First-principles data

DD-PBE0 on HSE06 geometries predicts that a complex of vanadium at an interstitial site and a substitutional Au dopant in silicon (defect charge 0, total spin 1, approximate point group C3v) has a net spin on all the Au atoms of -0.09 electrons, a net spin on all the Si atoms of 0.17 electrons and a net spin on all the V atoms of 1.93 electrons. r2SCAN on HSE06 geometries predicts that an Au-for-Ga substitution (Au_Ga) in gallium nitride (defect charge 0, total spin 1, approximate point group Cs) (remark: the ground state is unsure) has a net spin on all the Au atoms of 0.61 electrons, a net spin on all the Ga atoms of 0.03 electrons and a net spin on all the N atoms of 1.36 electrons. HSE06 gives an Au-for-Mg substitution (Au_Mg) in magnesium oxide (charge +1, spin 1, about Oh symmetry) a net spin on all the Au atoms of 0.92 electrons, a net spin on all the Mg atoms of 0.01 electrons and a net spin on all the O atoms of 1.07 electrons. r2SCAN on HSE06 geometries gives Au on Ti's site in tetragonal SrTiO3 (space group I4/mcm) (charge -2, spin 1/2, about C1 symmetry) (remark: this charge is never the stable one; some of the distortion may be the host's own) a net spin on all the Au atoms of 0.52 electrons, a net spin on all the O atoms of 0.38 electrons, a net spin on all the Sr atoms of -0.01 electrons and a net spin on all the Ti atoms of 0.12 electrons.